| Compound | Space group | Case | Theory | Remark | Result |
|---|---|---|---|---|---|
| CH3C(CH3)NCCH(ads) on CoSi(100) with Co/Si termination | - | - | rev-vdW-DF2 | - | nearest surface Si distance from adsorbate C 1.89 Å; nearest surface Co distance from adsorbate C 1.97 Å; nearest surface Si distance from adsorbate N 1.92 Å; maximum C-C bond length within the adsorbate 1.49 Å; maximum C–N bond distance in the adsorbate 1.43 Å |
| monolayer h-BN | - | reaction HfCl4 → HfCl3* + Cl* (dissociative adsorption), 1.35 nm² cell | transition-state theory on r2SCAN+rVV10 | this method missed its lab check on barriers; the saddle may be that of another motion | decadic logarithm of the unimolecular rate constant (s⁻¹) for reaction of the adsorbed complex at 300 °C -12.3; decadic logarithm of the unimolecular rate constant (s⁻¹) for reaction of the adsorbed complex at 400 °C -8.8 |
| amorphous In-Ga-Zn oxide (In:Ga:Zn = 10:1:1) | - | Zn atom (bonded to 4 O; 3.91 Å from the defect) at an O vacancy (charge 0; the missing O was bonded to 3 In; nearest metals In at 1.5 Å, In at 1.9 Å, In at 2.6 Å, In at 3.0 Å and In at 3.5 Å) | r2SCAN | such values missed their lab check; a learned potential made the glass | ⁶⁷Zn quadrupolar coupling constant C_Q 19.4 MHz; ηQ 0.21 |
| Al3Nb intermetallic | I4/mmm | D0_22 structure, 0.2 at.% excess Al | r2SCAN + transition-state theory with r2SCAN vibrations | this method missed its lab check on diffusion in compounds; leaves out a mechanism that could be faster; a lower path may exist | activation energy for net-transport (non-tracer) diffusion of Nb along the c axis at 300 °C 6.03 eV; base-10 logarithm of the net-transport diffusion coefficient of niobium along [001], as distinct from its tracer value, in cm²/s at 100 °C -81.3; base-10 logarithm of the net-transport diffusion coefficient of niobium along [001], as distinct from its tracer value, in cm²/s at 300 °C -52.9; base-10 logarithm of the net-transport diffusion coefficient of niobium along [001], as distinct from its tracer value, in cm²/s at 400 °C -45.0; pre-exponential factor of the net-transport (non-tracer) diffusion coefficient of Nb along the c axis 1 cm²/s; activation volume ΔV* of the net-transport diffusion coefficient of Nb along c (not the tracer coefficient) 1.35 atomic volumes |
| asymmetric 52.2° grain boundary (5 -11 3)/(-5 -9 7) (Σ31) in fluorite CoSi2 | - | - | RPBE | not checked against measurements; may depend on the cell's size | grain-boundary energy γGB 1.07 J m⁻² |
| one He atom on free-standing pristine monolayer 1T-PtSe2 | - | TS geometry for crossing the membrane | r2SCAN+rVV10 | bonds of the sheet break open | total spin moment Ms 0.00 μB |
| loss of the (CH3)3CN ligand from Mo((CH3)3CN)* to the Mo(111) surface, leaving Mo* | - | - | r2SCAN+rVV10//rev-vdW-DF2 | the same calculation in rev-vdW-DF2 missed its lab check | reaction barrier measured from the adsorbed reactant 0.93 eV |
| Cu | Fm-3m | I migration by the interstitial mechanism, at rest I takes a site of Cu and pushes that atom out | r2SCAN + harmonic transition-state theory | not checked against measurements; the small cell strains the interstitial, raising its energy; the small cell strains the saddle, raising its energy; most of the impurity would be trapped at vacancies, so a measured diffusivity would be lower | log₁₀ D (D in m²/s) at 100 °C -20.6; log₁₀ D (D in m²/s) at 400 °C -14.8; log₁₀ D (D in m²/s) at 800 °C -12.1; apparent activation energy of the diffusion coefficient at 400 °C 0.97 eV; log10 of the diffusion pre-exponential factor D0 (m²/s) at 400 °C -7.5 |